First-principles data

NaLi2Ga (Fm-3m, no. 225) was studied in r2SCAN, where its second-highest principal plasma energy divided by the highest equals 1, its flat-surface solar absorptance equals 28 %, its daylight transmittance at a film thickness of 10 nm equals 68 %, its −Re(ε)/Im(ε) at a wavelength of 633 nm equals 2.72, its optical reflectivity at a wavelength of 633 nm equals 79 % and its reflectance difference between polarizations at 633 nm equals 0 points.

Within r2SCAN, RuN3F2 (P-1, no. 2) is found to have a clamped-ion permittivity ε_∞ computed with the r2SCAN functional of 3.36.

ordered MgHf0.5Zr1.5N3 (C2, no. 5) was studied in PBEsol, where its bulk modulus equals 222 GPa.

LuBiTe3 (Fddd, no. 70) was studied in r2SCAN, where its average volume per atom equals 36.5 A^3/atom.

HfTe5 (Cmcm, no. 63) was studied in r2SCAN, where its heat of formation equals -0.52 eV atom⁻¹.

cubic Sc2O3 (Ia-3, no. 206) was studied in r2SCAN, where its net magnetization equals 0.00 μB/atom.

CoRuBe8AlSi (R3m, no. 160) was studied in Meep, on r2SCAN with the gap of HSE06, where its WGP ER (λ = 365 nm) equals 47.7 dB and its optical transmission through the wire-grid polarizer (WGP) at 365 nm equals 59 %.

Within r2SCAN+U, the β-NiB4O7(110) surface is found to have an ionization potential (IP) of 7.40 eV.